Computed values

DFT-r2SCAN run on amorphous InGaZnO4, In atom (bonded to 6 O; 3.55 Å from the defect) at an O vacancy holding one H (charge +1; as H on metal; the missing O was bonded to 2 In, 1 Ga and 1 Zn; nearest metals In at 2.0 Å, Zn at 2.1 Å, Ga at 2.2 Å, In at 2.8 Å and Zn at 3.2 Å) (remark: such values missed their lab check, which had only other elements; a learned potential made the glass) finished: quadrupole coupling C_Q of ¹¹⁵In = -231 MHz, field-gradient asymmetry η = 0.46